Calculated properties

Task: estimate the r²SCAN+rVV10 result for Sr4SbAsBr2 (P2/m).
Answer: mean Sr Bader volume 21.3 Å^3, mean Sb Bader volume 54.3 Å^3, mean As Bader volume 47.5 Å^3 and mean Br Bader volume 43.9 Å^3

Task: estimate the r2SCAN meta-GGA result for ZrMn (Fd-3m).
Answer: V/N 18.6 Å3/atom

Task: estimate the r²SCAN+U result for CuNi₂O₂₄P₆Ti₃ (P1).
Answer: formation enthalpy -2.48 eV per atom

Q: What does r²SCAN + SOC give for FeV₃Zr₂ (P6₃/mmc)?
A: The magnetic anisotropy energy density is -0.80 MJ/m³ and the magnetic anisotropy ΔE is -0.12 meV per magnetic atom.